## orthorhombic WP₂(100) (space group #36), 7.9 Å film
GAM results
density of states within about 0.2 eV of the Fermi energy: 0.762 states/eV per atom

## tetragonal SrFeB(100) (space group #129), 9.2 Å film
GGA-PBEsol results
density of states within about 0.2 eV of the Fermi energy: 0.809 states/eV per atom
spin polarization near E_F: -29.20 %
largest local magnetic moment (spin contribution): 0.860 Bohr magnetons